DFT results

Task: estimate the r2SCAN + SOC result for C16H14O4S2 [P-1].
Answer: valence spin splitting 0.00 meV, valence spin splitting coefficient α 0.00 eV Å, conduction spin splitting 0.00 meV and conduction spin splitting coefficient α 0.00 eV Å

Task: estimate the r2SCAN + SOC result for C20H24Cl4N6Zn2 [P-1].
Answer: valence spin splitting 0.00 meV, valence spin splitting coefficient α 0.00 eV Å, conduction spin splitting 0.00 meV and conduction spin splitting coefficient α 0.00 eV Å

Task: estimate the r2SCAN + SOC result for SnBiF5 [C2/c].
Answer: valence spin splitting 0.00 meV, valence spin splitting coefficient α 0.00 eV Å, conduction spin splitting 0.00 meV and conduction spin splitting coefficient α 0.00 eV Å

Task: estimate the r2SCAN + SOC result for RhSeF [P3m1].
Answer: valence spin splitting 0.00 meV and conduction spin splitting 70 meV

Task: estimate the r2SCAN + SOC result for TlInGeF6 [P3m1].
Answer: valence spin splitting 1 meV and conduction spin splitting 330 meV

Q: What does r2SCAN + SOC give for Ca3Cs2Cl8 [C2/m]?
A: The valence spin splitting is 0.00 meV, the valence spin splitting coefficient α is 0.00 eV Å, the conduction spin splitting is 0.00 meV and the conduction spin splitting coefficient α is 0.00 eV Å.

Q: What does r2SCAN + SOC give for GaC4N2H4Cl3 [C2/c]?
A: The valence spin splitting is 0.00 meV, the valence spin splitting coefficient α is 0.00 eV Å, the conduction spin splitting is 0.00 meV and the conduction spin splitting coefficient α is 0.00 eV Å.

Task: estimate the r2SCAN + SOC result for C2H2AgN3 [P-1].
Answer: valence spin splitting 0.00 meV, valence spin splitting coefficient α 0.00 eV Å, conduction spin splitting 0.00 meV and conduction spin splitting coefficient α 0.00 eV Å

Task: estimate the r2SCAN + SOC result for BiB3F12 [P63/m].
Answer: valence spin splitting 0.00 meV, valence spin splitting coefficient α 0.00 eV Å, conduction spin splitting 0.00 meV and conduction spin splitting coefficient α 0.00 eV Å

Task: estimate the r2SCAN + SOC result for BiAgCaF6 [P42nm].
Answer: valence spin splitting 18 meV, conduction spin splitting 50 meV and conduction spin splitting coefficient α 0.35 eV Å

Q: What does r2SCAN + SOC give for AuBO3 [P21/c]?
A: The valence spin splitting is 0.00 meV, the valence spin splitting coefficient α is 0.00 eV Å, the conduction spin splitting is 0.00 meV and the conduction spin splitting coefficient α is 0.00 eV Å.

Q: What does r2SCAN + SOC give for Ca4Nb2O9 [P21/c]?
A: The valence spin splitting is 0.00 meV, the valence spin splitting coefficient α is 0.00 eV Å, the conduction spin splitting is 0.00 meV and the conduction spin splitting coefficient α is 0.00 eV Å.

Task: estimate the r2SCAN + SOC result for C6H13N3O9S2 [P-1].
Answer: valence spin splitting 0.00 meV, valence spin splitting coefficient α 0.00 eV Å, conduction spin splitting 0.00 meV and conduction spin splitting coefficient α 0.00 eV Å

Q: What does r2SCAN + SOC give for Pb2Rb2Ge2O7 [P-3m1]?
A: The valence spin splitting is 0.00 meV, the valence spin splitting coefficient α is 0.00 eV Å, the conduction spin splitting is 0.00 meV and the conduction spin splitting coefficient α is 0.00 eV Å.

Task: estimate the r2SCAN + SOC result for Cu3LaS3 [R-3].
Answer: valence spin splitting 0.00 meV, valence spin splitting coefficient α 0.00 eV Å, conduction spin splitting 0.00 meV and conduction spin splitting coefficient α 0.00 eV Å

Q: What does r2SCAN + SOC give for MgK2Te2 [Ibam]?
A: The valence spin splitting is 0.00 meV, the valence spin splitting coefficient α is 0.00 eV Å, the conduction spin splitting is 0.00 meV and the conduction spin splitting coefficient α is 0.00 eV Å.

Q: What does r2SCAN + SOC give for AlScO3 [P21/m]?
A: The valence spin splitting is 0.00 meV, the valence spin splitting coefficient α is 0.00 eV Å, the conduction spin splitting is 0.00 meV and the conduction spin splitting coefficient α is 0.00 eV Å.

Task: estimate the r2SCAN + SOC result for BeBaP2O7 [P-1].
Answer: valence spin splitting 0.00 meV, valence spin splitting coefficient α 0.00 eV Å, conduction spin splitting 0.00 meV and conduction spin splitting coefficient α 0.00 eV Å

Q: What does r2SCAN + SOC give for La2NH3 [C2/m]?
A: The valence spin splitting is 0.00 meV, the valence spin splitting coefficient α is 0.00 eV Å, the conduction spin splitting is 0.00 meV and the conduction spin splitting coefficient α is 0.00 eV Å.

Q: What does r2SCAN + SOC give for AgSrSF [P4/nmm]?
A: The valence spin splitting is 0.00 meV, the valence spin splitting coefficient α is 0.00 eV Å, the conduction spin splitting is 0.00 meV and the conduction spin splitting coefficient α is 0.00 eV Å.

Q: What does r2SCAN + SOC give for Rb2AgAuBr6 [I4/mmm]?
A: The valence spin splitting is 0.00 meV, the valence spin splitting coefficient α is 0.00 eV Å, the conduction spin splitting is 0.00 meV and the conduction spin splitting coefficient α is 0.00 eV Å.

Q: What does r2SCAN + SOC give for GeOF2 [C2/m]?
A: The valence spin splitting is 0.00 meV, the valence spin splitting coefficient α is 0.00 eV Å, the conduction spin splitting is 0.00 meV and the conduction spin splitting coefficient α is 0.00 eV Å.

Q: What does r2SCAN + SOC give for Rb2BiMoO8P [Ibca]?
A: The valence spin splitting is 0.00 meV, the valence spin splitting coefficient α is 0.00 eV Å, the conduction spin splitting is 0.00 meV and the conduction spin splitting coefficient α is 0.00 eV Å.

Task: estimate the r2SCAN + SOC result for In2Mg2S5 [P-3m1].
Answer: valence spin splitting 0.00 meV, valence spin splitting coefficient α 0.00 eV Å, conduction spin splitting 0.00 meV and conduction spin splitting coefficient α 0.00 eV Å

Q: What does r2SCAN + SOC give for CICl2F3 [Cmce]?
A: The valence spin splitting is 0.00 meV, the valence spin splitting coefficient α is 0.00 eV Å, the conduction spin splitting is 0.00 meV and the conduction spin splitting coefficient α is 0.00 eV Å.

Task: estimate the r2SCAN + SOC result for α-Lu2Si2O7.
Answer: valence spin splitting 0.00 meV, valence spin splitting coefficient α 0.00 eV Å, conduction spin splitting 0.00 meV and conduction spin splitting coefficient α 0.00 eV Å

Task: estimate the r2SCAN + SOC result for C42H22N8O2 [C2].
Answer: valence spin splitting 0.00 meV and conduction spin splitting 0.00 meV

Q: What does r2SCAN + SOC give for MgRh2O4 [Pnma]?
A: The valence spin splitting is 0.00 meV, the valence spin splitting coefficient α is 0.00 eV Å, the conduction spin splitting is 0.00 meV and the conduction spin splitting coefficient α is 0.00 eV Å.

Task: estimate the r2SCAN + SOC result for NaAgZn2F6 [C2/c].
Answer: valence spin splitting 0.00 meV, valence spin splitting coefficient α 0.00 eV Å, conduction spin splitting 0.00 meV and conduction spin splitting coefficient α 0.00 eV Å

Q: What does r2SCAN + SOC give for BaCN2 [P3121]?
A: The valence spin splitting is 10 meV and the conduction spin splitting is 0.00 meV.

Q: What does r2SCAN + SOC give for KHClF [Ima2]?
A: The valence spin splitting is 1 meV and the conduction spin splitting is 0.00 meV.

Q: What does r2SCAN + SOC give for NbCa7Si2N9 [P21/m]?
A: The valence spin splitting is 0.00 meV, the valence spin splitting coefficient α is 0.00 eV Å, the conduction spin splitting is 0.00 meV and the conduction spin splitting coefficient α is 0.00 eV Å.